First-principles data

When Rb4HClBr2 (space group P2/m, #10) is calculated with HSE06, the calculated smallest valence-to-conduction band gap at the same k-point is 4.685 eV, the GH is 7.01 GPa, the E_VRH is 17.73 GPa, the VRH Poisson's ratio is 0.265, the longitudinal wave velocity of the polycrystalline aggregate is 2.721 km s⁻¹ and the transverse wave speed cT in a polycrystalline solid is 1.538 km s⁻¹.

We ran r2SCAN on Ga2CuIr2CoTi2 (space group P-4m2, #115) and found that its total magnetic moment per atom is 0.17 Bohr magnetons per atom.

When L12 Ru3Nb (space group Pm-3m, #221) (under uniaxial strain of +1% in the [001] direction) is calculated with PET-OMAD-S (machine-learned potential), the E_strained − E_unstrained is 0.922 meV atom⁻¹ and the longitudinal stress in uniaxial tension (+) or compression (−) is 2.060 GPa.

When ZnHgTe2 (space group P3m1) (+3% biaxial strain in the (11-20) plane, other dimensions held) is calculated with r2SCAN (remark: doubtful: the gap is so narrow that the bands may be crossed or inverted), the calculated energy band gap is 0.02 eV.

When La2AsSe (space group R-3m, #166) is calculated with PBEsol, the bulk modulus K is 74 GPa.

When WMo2Hf3N6 (space group R32, #155) is calculated with PET-MAD-S 1.6 (machine-learned potential), the ΔEf is -0.96 eV per atom.

We ran HLE16 on InKO2 (space group P63/mmc, #194) and found that its calculated smallest valence-to-conduction band gap at the same k-point is 3.530 eV.

We ran HSEsol on Zr4CN (space group Cmmm) (-2% biaxial strain in the (010) plane) and found that its softest optical mode frequency at q = 0 (negative if unstable) is 67.34 cm-1.

We ran BEEF-vdW on ordered In0.5Ga0.5Sb0.5As0.5 (space group Cc, #9) and found that its highest zone-center phonon frequency of the computed cell is 223.9 cm-1.

When RhNaRb2I4Br2 (space group C2/m, #12) (at 1 GPa) is calculated with PET-OMat-S (machine-learned potential), the volume per atom is 36.4 Å³/atom.

When TiTaN2 (space group Pmn21, #31) is calculated with r2SCAN, the ΔEf is -1.17 eV per atom.

When Bi2Pd8PtNi (space group C2/m, #12) is calculated with r2SCAN (remark: without LO-TO splitting), the highest optical phonon frequency at Γ is 194 cm-1.